First-principles data

At the r²SCAN level, the (02-21) facet of trigonal BeGa5Mg3 (P321) shows a surface energy γ of 0.9 J m⁻².
At the r²SCAN level, the (211) surface of BaLaAlHfO6 (F-43m) shows a surface energy γ of 1.4 J m⁻².
At the r²SCAN level, the (1 0 0) facet of orthorhombic Ba2GaNi2P (Cmc21) (spin-restricted) shows a surface energy γ of 0.5 J m⁻².
At the r²SCAN level, the (310) surface of Zr4N5 (I4/m) shows a surface energy γ of 1.2 J m⁻².
At the r²SCAN+rVV10 level, the (10-17) facet of rhombohedral CsO2Y (R-3m) shows a surface energy γ of 0.6 J m⁻².
At the r²SCAN level, the (3 3 1) facet of Heusler MnPd2Sb (Fm-3m) shows a surface energy γ of 1.0 J m⁻².
According to r²SCAN, the (010) surface of Pd6PtAu2Cd9 (Cmmm) has a surface energy γ of 1.1 J m⁻².
At the r²SCAN level, the (321) surface of Sc4Ir7As6 (Im-3m) shows a surface energy γ of 1.3 J m⁻².
According to r²SCAN, the (1 0 0) facet of tetragonal NbRh (P4/mmm) has a surface energy γ of 2.6 J m⁻².
According to r²SCAN+rVV10, the (01-12) facet of rhombohedral Cs4GeI12Mg3 (R-3m) has a surface energy γ of 0.2 J m⁻².
At the r²SCAN level, the (1 1 1) facet of monoclinic Ca9O12Y2 (C2/m) shows a surface energy γ of 1.0 J m⁻².
At the r²SCAN level, the (1 -1 0) facet of triclinic AuLa8O32Ta7 (P1) (remark: may be polar) shows a surface energy γ of 1.2 J m⁻².